Calculated properties

an isolated pair of neutral Cu and Zr atoms, lowest electronic state found, relative to the separate atoms by scalar-relativistic PBE0 (remark: not checked against measurements) -> V(r = 0.25 Å) 11710.6 eV, V(r = 0.3 Å) 7526.5 eV, V(r = 0.35 Å) 5038.6 eV, V(r = 0.4 Å) 3513.2 eV, V(r = 0.45 Å) 2500.4 eV, V(r = 0.5 Å) 1826.2 eV
hydrogen interstitial defect in a-In-Zn-O, In/Zn = 1/1, charge 0, with H bonded to Zn at 1.71 Å, In at 2.09 Å, and 2.23 Å from the nearest O by r2SCAN (remark: a learned potential made the glass) -> net Bader charge of H -0.22 e
gas-phase ion-pair formation e⁻ + InMe(OSiMe3) → InMe⁺ + OSiMe3⁻ + e⁻ by PBE0-D3(BJ)//ωB97X-D3(BJ) (remark: not checked against measurements) -> 0 K thermochemical threshold energy 7.16 eV
transition state of the gas-phase reaction Si(CH3)3(NHSi(CH3)3) + cyclo[OSiH2OSiH2OSiH2] → Si(CH3)3(NHSiH2OSiH2OSiH2OSi(CH3)3), singlet path; second reactant: a molecular model of a siloxane ring of three Si; surface modeled: silica by ωB97X-D3(BJ) -> breaking Si–N bond length 2.00 Å, Si-N Mayer bond order (breaking bond) 0.63, breaking Si–O bond length 2.35 Å, Si-O Mayer bond order (breaking bond) 0.23, Si-O distance (forming bond) 1.85 Å, forming-bond Si-O Mayer BO 0.64
monoclinic HfO$_2$, space group P21/c, with Ti substituted on 12.5% of the cation sublattice, stress-free, one quasi-random Hf28Ti4O64 cell by LDA (remark: not checked against measurements) -> energy referenced to the polar Pca21 structure -57.6 meV per formula unit
reaction SiH(SiH$_3$)$_2$-SiH$_3$ + HF (Si-Si cleavage, aqueous, Si cluster model), 3 further explicit waters, etchant at 1 mol/L, an alternative to the lowest path found, associative path by PBE0-D3(BJ)/SMD//B3LYP-D4 (remark: this method missed its lab check) -> Gibbs free energy of activation ΔG‡ at 25 °C for the greatest climb from the reactants or any previously reached minimum 125.5 kJ mol⁻¹
gaseous Ir(C2H4)2, name: bis(ethylene)iridium by r²SCAN-D4//ωB97X-D3(BJ) (remark: not checked against measurements; a ground state's spin is unsure; the ion may have a lower form) -> adiabatic ionization potential 7.46 eV
monoclinic (P21/c) Hf0.5Zr0.5O2 with Lu on 18.8% of the cation sites and compensating vacancies on 4.69% of the O sites, stress-free, one quasi-random Hf13Zr13Lu6O61 cell by HSE06 (remark: not checked against measurements; the monoclinic phase is strongly distorted) -> ε$_∞$ (mean) 4.19